bare Au(111), reaction N2H4 → NH2* + NH2* (dissociative adsorption), 1.16 nm² cell
functional: RPBE//r2SCAN+rVV10
remark: not checked against measurements
adsorption energy of the reactant before it reacts (negative values mean binding): -0.08 eV
reaction energy with the separated reactants as the zero of energy, to the product: 1.49 eV
E(product, best site found) − E(separated reactants): 0.82 eV

InF3(01-12) slab, ligand transfer F* + AlCl(CH3)2 → CH3* + AlFCl(CH3), which hands CH3 to a top In atom (originally bonded to 6 F; already with 1 CH3 in place of as many F), 1.17 nm² supercell
functional: HSE06-D3(BJ)//r2SCAN+rVV10
remark: not checked against measurements
ΔE_ads before reaction (negative if bound): -2.38 eV
E_rxn for the most stable form of the surface found, isolated reactants to isolated products: -0.14 eV

bare W(110), reaction AlHMe2 → AlMe2* + H* (dissociative adsorption), 1.13 nm² cell
functional: RPBE//r2SCAN+rVV10
remark: not checked against measurements
adsorption energy of the reactant before it reacts (negative values mean binding): -1.86 eV
reaction energy with the separated reactants as the zero of energy, to the product: -1.91 eV
E(product, best site found) − E(separated reactants): -1.98 eV

hydroxyl-terminated β-Ga2O3(010), 5.8 terminal OH and 5.8 bridging OH per nm², reaction O-GaEt2* + O3 → O-GaEt(CH2CH2-OOOH)* (oxidant's insertion; following O-H* + GaEt3 → O-GaEt2* + C2H6; the grafted Ga is bonded to one O and one OH of the surface), 1.37 nm² supercell
functional: ωB97M-V//r2SCAN+rVV10
remark: not checked against measurements; an electron probably moves on adsorption; the surface has already gained unpaired spins
adsorption energy of the reactant before it reacts (negative values mean binding): -1.25 eV

mono-Cl-terminated Si(111), one Cl per top-layer Si, etch step F(g) → F (on the site's own Si), with none of the surface's bonds parted (the first reaction of F• near the Si-Si back bond of (*Si)3SiCl), 1.15 nm² supercell
functional: HSE06-D3(BJ)//r2SCAN+rVV10
remark: not checked against measurements; the gas has taken charge in one state, which semilocal DFT tends to put too low
ΔE_ads before reaction (negative if bound): -0.26 eV

amorphous SiO2 with 4.1 F per nm², etch step (*O)2SiF2 + ClF3(g) → (*O)SiF3 + *OClF2 (ClF3 breaking the Si-O back bond), at the Si that starts bonded to F at 1.56, F at 1.58, O at 1.60 and O at 1.61 Å, whose 1.61 Å bond breaks, 1.45 nm² cell
functional: HSE06-D3(BJ)//r2SCAN+rVV10 with a ωB97M-V cluster correction
remark: not checked against measurements; one patch of a glass that a learned potential made; one site of one small amorphous model; the surface is metastable, as it has a lower form
ΔE_ads prior to reaction (< 0 when bound): -0.38 eV
product energy minus the sum of the isolated reactant energies: -0.09 eV

otherwise bare InP(111)A-(2 × 2) surface, reaction AsH3(g) + CH3* → AsH2* + CH4(g) (exchange with a surface group; the molecule's H atom bonds to the surface group's C atom, and the rest of the molecule stays on the surface) at a surface In atom, with an H-terminated P neighbour, 1.80 nm² supercell
functional: HSE06-D3(BJ)//r2SCAN+rVV10
remark: not checked against measurements
adsorption energy of the reactant before it reacts (negative values mean binding): -0.59 eV
reaction energy with both reactants and products at infinite separation: -1.25 eV
E_rxn with the gaseous product still adsorbed, relative to the separated reactants: -1.45 eV
energy of desorption of the gaseous product: 0.20 eV

LaCl3(10-10), ligand transfer Cl* + Hhfac → hfac* + HCl, which hands hfac to a top La atom (originally bonded to 8 Cl), 1.96 nm² cell
functional: rev-vdW-DF2//r2SCAN+rVV10
remark: not checked against measurements
ΔE_ads before reaction (negative if bound): -0.80 eV
energy of the separated products relative to the separated reactants: -0.13 eV
energy change from the separated reactants to the products as adsorbed, desorption not included: -0.36 eV
ΔE_des of the gaseous product: 0.23 eV